Calculated properties

Ba6PtSr2 in Fm-3m, No. 225
functional: r²SCAN
ωp: 1.99 eV
Fermi velocity vF (rms): 3.32 ×10⁵ m/s
product of electrical resistivity ρ and carrier mean free path λ: 43.7 ×10⁻¹⁶ Ω m²
degree of transport spin polarisation: -12 %

Cu2RhZn4 in Cmmm, No. 65
functional: r²SCAN
ωp: 5.43 eV
Fermi velocity vF (rms): 6.70 ×10⁵ m/s
product of electrical resistivity ρ and carrier mean free path λ: 11.9 ×10⁻¹⁶ Ω m²
lowest plasma frequency ωp: 4.98 eV
plasma frequency along the direction where it is highest: 6.14 eV
figure of merit ρλ along the optimal transport axis: 9.61 ×10⁻¹⁶ Ω m²